Calculated properties

formula & case & theory & remark & core-level Zr 3d5/2 binding-energy shift (relative to Zr bonded to 4 Cl in gaseous ZrCl4) [eV] \\
\hline
AlN(10-10) surface with every topmost Al capped by one OH and every topmost N by one H & Zr atom (bonded to 4 Cl, and to 2 O of the surface) of intact adsorbed ZrCl4, coverage 1.08 per nm² & HSE06 ΔSCF on r2SCAN+rVV10 geometries & not checked against measurements; the surface is metastable, as it has a lower form; less sure for a transition metal in a compound & -2.15 \\